compound & space group & system & theory & remark & result \\
\hline
Co atom inserted into amorphous GeSe & - & in charge state +3, EF = (E_VBM + E_CBM)/2, averaged over the most favourable site per cell & DD-PBE0 on r²SCAN geometries & not checked against measurements; a learned potential made the glass & dissolution energy with respect to a free Co atom -3.68 eV \\
Ge–Ge bond-breaking reaction between water and GeH(OH)₂-GeH₃ (a cluster representing germanium) under aqueous conditions with NH₃ as the assisting species & - & with 3 extra explicit water molecules and 1 M etchant, via an associative route & ωB97M-V/SMD//B3LYP-D4 & this method missed its lab check; ωB97M-V's barriers for Ge and SiGe are far above those from measured etch rates & gas-phase electronic contribution to ΔG‡ at 25 °C 55.7 kJ/mol; continuum solvation contribution to ΔG‡ at 25 °C 0.2 kJ/mol; ΔZPE‡ at 25 °C -3.8 kJ/mol; ΔH_therm contribution to ΔG‡(25 °C) -2.5 kJ/mol; −TΔ‡S (25 °C) 58.0 kJ/mol \\
a-In-Ga-O (cation ratio In:Ga = 1:5) & - & O atom (neighbours Ga at 1.78 Å (which has 5 O), Ga at 1.78 Å (4 O); 3.88 Å from the defect) at an O vacancy (charge 0; the missing O was bonded to 2 In and 2 Ga; nearest metals Ga at 1.0 Å, Ga at 2.2 Å, In at 2.2 Å, In at 2.8 Å and Ga at 3.2 Å) & HSE06 ΔSCF on r²SCAN geometries & not checked against measurements; a learned potential made the glass & EB(O 1s) − ⟨EB(O 1s, defect-free film)⟩ -0.82 eV \\
reaction Co(Me-amd)2* + H* → Co(Me-amd)* + HMe-amd* on Co(0001) & - & HMe-amd: N,N'-dimethylacetamidine, Me-amd: N,N'-dimethylacetamidinate & harmonic transition-state theory on r²SCAN+rVV10//rev-vdW-DF2 & the same calculation in rev-vdW-DF2 missed its lab check on barriers; its magnetic state may differ from rev-vdW-DF2's & log10 of the forward rate constant in site⁻¹ s⁻¹ at 200 °C and unit coverages -3.4; log10 of the forward rate constant in site⁻¹ s⁻¹ at 300 °C and unit coverages -0.2; log10 of the forward rate constant in site⁻¹ s⁻¹ at 400 °C and unit coverages 2.1; log₁₀(k_−1/s⁻¹), reverse step, per site with θ = 1 for each reacting adsorbate, T = 300 °C 2.0 \\
amorphous Ga2O3 & - & Ga atom (bonded to 4 O; 3.38 Å from the defect) at an O vacancy (charge 0; the missing O was bonded to 3 Ga; nearest metals Ga at 1.5 Å, Ga at 1.6 Å, Ga at 2.1 Å, Ga at 3.2 Å and Ga at 3.4 Å) & r2SCAN & such values missed their lab check; a learned potential made the glass & ⁷¹Ga C_Q 19.8 MHz; ηQ 0.39 \\
a-Ga-Zn-O (cation ratio Ga:Zn = 1:5) & - & O atom (of a hydroxyl; neighbours Zn at 2.05 Å (which has 4 O), Zn at 2.13 Å (4 O), Zn at 2.47 Å (5 O); H at 0.965 Å; 0.97 Å from the defect) at interstitial H (charge -1; as a hydroxyl; nearest metals Zn at 2.4 Å, Zn at 2.6 Å, Zn at 2.7 Å, Zn at 2.7 Å and Zn at 2.7 Å) & HSE06 on r²SCAN geometries & such values missed their lab check; a learned potential made the glass; metals trap two of the electrons, and in HSE06 such forms are almost never as stable as charge +1; includes a lasting rearrangement of the glass & ¹⁷O quadrupolar coupling constant C_Q -6.98 MHz; ηQ 0.45 \\
aqueous equilibrium [Pd(SO4)(H2O)3] + SO4²⁻ ⇌ [Pd(SO4)2(H2O)2]²⁻ + H2O & - & ligand, in any protonation state: sulfate & DLPNO-CCSD(T)/CBS//B3LYP-D4 plus ωB97M-V/SMD solvation with no outer waters & the same calculation in ωB97M-V/SMD missed its lab check; the method's mean absolute error on like measurements is 9.5 log units & common logarithm of the equilibrium binding constant at 25 °C 10.0 \\
aluminum antimonide & #216 & Si on Sb's site at the Al core of the 30° Shockley partial, Burgers vector 1/6⟨112⟩, line along ⟨110⟩, glide plane (111), core structure: glide set, with its core atoms paired along the line, one defect per 17.5 Å of line & r2SCAN & - & dNN(Si) at the dislocation core, q = -1 2.42 Å; Löwdin atomic charge of Si at the dislocation core (defect charge state -1) -0.38 e; distance from the dislocation core center to the most stable site, q = -1 6.7 Å; excess Voronoi volume, in the undecorated dislocation core, of the lowest-energy site for defect charge -1 -2.4 % \\
hydroxylated rutile SnO2(110), with 4.7 terminal OH and 4.7 bridging OH per nm² & - & O atom (in CH3O3S; bonded to S; accepting an H bond from O; one of 2 alike) of the adsorbed product of the step OH* + MeSO3H → O3SMe* + H2O, coverage 0.78 per nm² & PBEsol ΔSCF on r²SCAN+rVV10 geometries & its lab check passed, but had no case like this; the product may have lower forms & O 1s BE (vs. E_vac of the adsorbate-free surface, one-point calibration to experiment) 536.99 eV; O 1s binding energy shift relative to the substrate peak 1.05 eV \\
a-In-Zn-O (cation ratio In:Zn = 1:3) & - & Zn atom (bonded to 4 O; 2.48 Å from the defect) at interstitial H (charge -1; as a hydroxyl; nearest metals Zn at 2.3 Å, Zn at 2.4 Å, Zn at 2.5 Å, Zn at 2.5 Å and Zn at 2.5 Å) & r2SCAN & not checked against measurements; a learned potential made the glass; it may ionize in a larger cell; metals trap two of the electrons, and in HSE06 such forms are almost never as stable as charge +1; without the cell's charged background, about 0.2 eV higher per unit of positive charge; with the core hole its sign may differ & Zn 1s binding energy shift without final-state effects, relative to the Zn average in the defect-free film 0.33 eV; defect-induced initial-state shift in the Zn 1s binding energy of the same atom 0.11 eV \\
bare MgO(100) surface & - & one impact of a neutral 25 eV H atom, normal incidence, on a line 1.09 Å from O and 1.11 Å from Mg, both at the top, slab at 0 K, depth measured down from the highest host atom, negative above it & r²SCAN molecular dynamics & one trajectory, not a mean & E_kin of the projectile at 34.1 fs 20.25 eV \\
anatase TiO₂ supercell of 16 formula units with 2 In and 1 Mo substituting for Ti & - & stress-free C2 structure, lowest-energy arrangement identified, parent anatase axes, a ≤ b & PBEsol on r²SCAN+rVV10 geometries & not checked against measurements & average Born effective charge of Ti along the a axis 6.40 e; avg. Ti Born effective charge (BEC, bb component) 6.40 e; average Born effective charge of Ti along the c axis 5.44 e; average Born effective charge of In along the a axis 4.00 e; avg. In Born effective charge (BEC, bb component) 4.00 e; average Born effective charge of In along the c axis 3.83 e \\